{"compound": "ilmenite magnesium metastannate", "system": "point defect Rh_Sn", "method": "r2SCAN, against HSE06's band edges", "donor transition level below the conduction band minimum [eV]": 2.76, "acceptor charge transition level referenced to the VBM [eV]": 2.76, "deepest defect level measured from the nearest band edge [eV]": 1.76}